DFT (r2SCAN) run on Zn5Mn2 [C2/c, No. 15] finished: density = 7.33 g/cm³, energy above competing phases = 41 meV/atom, cohesive energy = 2.03 eV/atom, states at Fermi level = 0.39 per eV per atom
DFT (r2SCAN) run on La4Ni3Zn [Pmm2] finished: density = 6.90 g/cm³, energy above competing phases = 21 meV/atom, cohesive energy = 4.16 eV/atom, states at Fermi level = 0.90 per eV per atom
DFT (r2SCAN) run on W3O8 [Cmmm, No. 65] finished: density = 8.98 g/cm³, energy above competing phases = 54 meV/atom, cohesive energy = 6.47 eV/atom, states at Fermi level = 0.24 per eV per atom
DFT (r2SCAN) run on layered perovskite MoSr2O4 [I4/mmm, No. 139] finished: density = 5.61 g/cm³, energy above competing phases = -7 meV/atom, cohesive energy = 5.69 eV/atom, states at Fermi level = 0.14 per eV per atom
r2SCAN+U run on Ni4MgO8 [R-3m, No. 166] finished: density = 4.81 g/cm³, energy above competing phases = 57 meV/atom
DFT (r2SCAN) run on IrMn [P-6m2, No. 187] finished: density = 14.73 g/cm³, energy above competing phases = 114 meV/atom, cohesive energy = 5.53 eV/atom, states at Fermi level = 0.48 per eV per atom
DFT (r2SCAN) run on mazorite (Ba3P2O8) finished: density = 5.22 g/cm³, energy above competing phases = -144 meV/atom, cohesive energy = 5.89 eV/atom; vs measured: density 5.25 g/cm³
r2SCAN+rVV10 run on MgAlBO4 [Pnma] finished: density = 3.48 g/cm³, energy above competing phases = -16 meV/atom, cohesive energy = 6.40 eV/atom; vs measured: density 3.5 g/cm³ (sinhalite)
DFT (r2SCAN) run on Zr2ScN3 [C2/m, No. 12] finished: density = 6.31 g/cm³, energy above competing phases = 5 meV/atom, cohesive energy = 7.01 eV/atom, states at Fermi level = 0.27 per eV per atom
r2SCAN+rVV10 run on rock-salt LiBr [Fm-3m] finished: density = 3.58 g/cm³, energy above competing phases = -927 meV/atom, cohesive energy = 3.29 eV/atom; vs measured: density 3.464 g/cm³ (298 K, given as specific gravity), cohesive energy 622.48 kJ/mol, or 3.2258 eV per atom (298 K)
r2SCAN+rVV10 run on MgNa2H4 [I4/mmm, No. 139] finished: density = 1.46 g/cm³, energy above competing phases = 18 meV/atom, cohesive energy = 2.22 eV/atom
DFT (r2SCAN) run on BaNb2O11As2 [R-3m, No. 166] finished: density = 4.33 g/cm³, energy above competing phases = 13 meV/atom, cohesive energy = 5.55 eV/atom
r2SCAN+rVV10 run on YLiS2 [R-3m, No. 166] finished: density = 3.30 g/cm³, energy above competing phases = -51 meV/atom, cohesive energy = 5.17 eV/atom
DFT (r2SCAN) run on liberite (BeLi2SiO4) finished: density = 2.72 g/cm³, energy above competing phases = -36 meV/atom, cohesive energy = 5.70 eV/atom; vs measured: density 2.69 g/cm³ (liberite, from X-ray cell)
DFT (r2SCAN) run on NbB [R-3m, No. 166] finished: density = 7.26 g/cm³, energy above competing phases = 196 meV/atom, cohesive energy = 6.97 eV/atom, states at Fermi level = 0.29 per eV per atom; vs measured: NbB (δ, orthorhombic, Cmcm): density 7.57 g/cm³ (theoretical density)
DFT (r2SCAN) run on ScCo3GeC [P6/mmm] finished: density = 7.39 g/cm³, energy above competing phases = 51 meV/atom, cohesive energy = 5.24 eV/atom, states at Fermi level = 0.25 per eV per atom
r2SCAN+U run on LaMn3Cr4O12 [Im-3] finished: density = 5.75 g/cm³, energy above competing phases = -13 meV/atom
DFT (r2SCAN) run on chalcopyrite ZnSiAs2 finished: density = 4.71 g/cm³, energy above competing phases = -106 meV/atom, cohesive energy = 3.25 eV/atom; vs measured: density 4.69 g/cm³ (298 K, pycnometry)
r2SCAN+D4 run on BiGeTe3 [R-3, No. 148] finished: density = 6.41 g/cm³, energy above competing phases = -35 meV/atom
r2SCAN+rVV10 run on hawleyite (CdS) finished: density = 4.79 g/cm³, cohesive energy = 2.99 eV/atom; vs measured: density 4.82 g/cm³ (cubic); CdS (P63mc): cohesive energy 2.84 eV per atom (heats of formation)
DFT (r2SCAN) run on MnAl3 [P-6m2], no spin finished: density = 3.93 g/cm³, cohesive energy = 3.53 eV/atom, states at Fermi level = 0.873 per eV per atom; vs measured: MnAl3 (phase not stated): density 3.896 g/cm³ (X-ray)
DFT (r2SCAN) run on AlLiO2 [I-42d, No. 122] finished: density = 2.72 g/cm³, energy above competing phases = 30 meV/atom, cohesive energy = 5.65 eV/atom; vs measured: AlLiO2 (phase not stated): density 2.554 g/cm³
DFT (r2SCAN) run on Ni5Ba2Ge4 [C2/m, No. 12] finished: density = 6.78 g/cm³, energy above competing phases = 1 meV/atom, cohesive energy = 4.36 eV/atom, states at Fermi level = 0.61 per eV per atom
r2SCANh run on KCo2Se3 [Cmcm] finished: density = 4.32 g/cm³, energy above competing phases = 139 meV/atom
r2SCAN+rVV10 run on rock-salt CaTe finished: density = 4.35 g/cm³, cohesive energy = 4.29 eV/atom; vs measured: density 4.33 g/cm³ (B1), cohesive energy 662 kJ/mol (heats of formation)
DFT (r2SCAN) run on AgMgF3 [R-3c] finished: density = 5.27 g/cm³, energy above competing phases = -11 meV/atom, cohesive energy = 4.22 eV/atom
DFT (r2SCAN) run on RuBa3O6 [P2_1/c, No. 14] finished: density = 6.05 g/cm³, energy above competing phases = 57 meV/atom, cohesive energy = 5.19 eV/atom
DFT (r2SCAN) run on Sm3GaO6 [Cmc21] finished: density = 7.19 g/cm³, energy above competing phases = -17 meV/atom
DFT (r2SCAN) run on B1 SrTe finished: density = 4.74 g/cm³, cohesive energy = 4.07 eV/atom; vs measured: density 4.83 g/cm³ (rock-salt), cohesive energy 165 kcal/mol
DFT (r2SCAN) run on PdCrTi2 [Fm-3m, No. 225] finished: density = 7.28 g/cm³, energy above competing phases = 158 meV/atom, cohesive energy = 4.42 eV/atom, states at Fermi level = 0.43 per eV per atom
DFT (r2SCAN) run on CaH2 [Fm-3m, No. 225] finished: density = 1.76 g/cm³, energy above competing phases = 27 meV/atom, cohesive energy = 2.90 eV/atom; vs measured: CaH2 (Pnma): cohesive energy 2.75 eV per atom; CaH2 (orthorhombic, Pnma): density 1.9 g/cm³ (calculated from unit cell)
r2SCAN+rVV10 run on Ga2Mo [Cmcm, No. 63] finished: density = 8.71 g/cm³, energy above competing phases = -30 meV/atom, cohesive energy = 4.21 eV/atom, states at Fermi level = 0.28 per eV per atom